Within DFT-PBEsol, interfacial Sn in the Rh(111)/N-TiN(111) coincidence interface (N-terminated TiN) (interfacial solute density of one atom per 1.00 nm², 16:13 surface cells in coincidence at 13.9°, TiN side strained by -0.4% and -0.4%) (remark: not checked against measurements; an idealized interface, with no sites tried inside the TiN) is found to have a ΔE_seg for the most stable segregation site, bulk Rh substitutional reference (negative = attractive) of -0.21 eV.